Calculated properties

| Compound | Space group | Case | Functional | Lattice thermal conductivity along the a axis within a single 100 nm grain [W/(m K)] | κL along b in a single 100 nm grain [W/(m K)] | Intragranular κ_lat along the c axis (grain size 100 nm) [W/(m K)] |
|---|---|---|---|---|---|---|
| F7 K1 Pd1 Zr1 | Pnna, #52 | 300 K | r2SCAN meta-GGA | 0.93 | 1.0 | 0.81 |